DFT results

PET-OMAD-S (machine-learned potential) run on MoN₄Ti₂V (P6̄m2, hexagonal) (remark: without LO-TO splitting) finished: maximum zone-center phonon frequency (no LO-TO splitting) = 645 cm-1
LDA run on WC-type vanadium(III) nitride (P6̄m2, hexagonal) finished: calculated E_gap = 0.00 eV [lab value: VN (NaCl type, Fm-3m): band gap = 0 eV (a metal, no gap)]
SCAN run on Si₅Sn (P3m1, trigonal), +3% biaxial strain in the (0001) plane finished: V/N = 23.2 Å3/atom
HSE06 run on Li2HgGeTe4 (I-42m) (remark: doubtful) finished: electron effective mass = 0.14 m0